DFT results

Compound, Symmetry, Method, Remark, Energy gain of the best antiparallel spin arrangement over parallel alignment in the random phase approximation [meV per magnetic atom]
Cr2CaSe4, P2/m, derived from the RPA on the spins' coupling (on r2SCAN+U's orbitals), too small to rank the orders, -1.8